DFT results

[RPBE//rev-vdW-DF2] AlF overlayer on Mo(111), 1.2 nm² surface supercell (remark: not checked against measurements): average E_ads at 0.8 adsorbates/nm², negative for exothermic adsorption = -2.71 eV, average E_ads at 3.3 adsorbates/nm², negative for exothermic adsorption = -2.74 eV, average E_ads at 5.8 adsorbates/nm², negative for exothermic adsorption = -2.67 eV, average E_ads at 7.5 adsorbates/nm², negative for exothermic adsorption = -2.64 eV, average E_ads at 9.2 adsorbates/nm², negative for exothermic adsorption = -2.56 eV, average E_ads at 11.6 adsorbates/nm², negative for exothermic adsorption = -2.49 eV
[r2SCAN on HSE06 geometries] monoclinic HfO2 in P21/c, Y on Hf's site next to a vacancy of O, charge 0, spin 1/2, on the O site with 3 Hf at a mean 2.08 Å, about C1 symmetry, nucleus: Hf with 7 O at 2.04 to 2.25 Å, 3.38 Å from the atom with the most spin: site spin magnetisation (Voronoi-cell integration) = 0.006 electrons
[r2SCAN on r2SCAN+rVV10 geometries] pristine Ir(111), surface Ir atom (bonded to 9 Ir, and to C of the adsorbate; 0.1 Å above the adsorbate-free surface's top heavy atom) beside the adsorbed product of the step GaMe3 → GaMe2* + Me*, coverage 0.98 × 10¹⁴ cm⁻² (remark: the product may have lower forms): Bader atomic charge q(Ir) in the electronic ground state = 0.08 e, Ir Bader charge (core-hole state, incl. hole charge) = -0.11 e
[r2SCAN + T-matrix and Boltzmann transport] beta-gallium(III) oxide in C2/m, P replacing O, 3-fold O site (bonded to 2 tetrahedral Ga), q = +1, off-site P, without phonon–carrier scattering, orientational average (remark: this method missed its lab check on dopants that give free carriers; the defect's scattering is probably a little low): phononic thermal conductivity at 300 K with 1 × 10¹⁷ defects per cubic centimeter = 18.7 W m⁻¹ K⁻¹, lattice component of the thermal conductivity at 300 K with 1 × 10¹⁸ defects per cm³ = 18.7 W m⁻¹ K⁻¹, κ_lat(300 K) at a defect concentration of 1×10¹⁹ cm⁻³ = 18.1 W m⁻¹ K⁻¹, κL at 300 K with 1 × 10²⁰ defects/cm³ = 14.9 W m⁻¹ K⁻¹, κL at 300 K with 1 × 10²¹ defects/cm³ = 8.69 W m⁻¹ K⁻¹